Simulation summary

r2SCAN gives monoclinic BeMgO₂ (Cm) an electron effective mass m* of 0.44 m₀.
PBEsol gives tetragonal In₂LiAsS₂ (I-4m2) an electron effective mass m* of 0.10 m₀.
PBEsol gives trigonal Zn₃Mg₃S₄Se₂ (P3m1) an electron effective mass m* of 0.18 m₀.
r2SCAN gives monoclinic YLuO₃ (P2/m) an electron effective mass m* of 0.54 m₀.
SCAN predicts that cubic Ga₂MgSe₄ (Fd-3m) has an electron effective mass m* of 0.36 m₀.
GAM gives orthorhombic MnHgBeTe₃ (Imm2) (remark: not the ground state) an electron effective mass m* of 0.06 m₀.
MS1 predicts that orthorhombic ordered Mg₀.₅Zn₀.₅Se (Pmn2₁) (remark: doubtful: it relaxed to a cell whose proportions differ from the given one's by over 8%) has an electron effective mass m* of 0.18 m₀.
PBEsol predicts that orthorhombic Ga₂InP₂As (Imm2) has an electron effective mass m* of 0.06 m₀.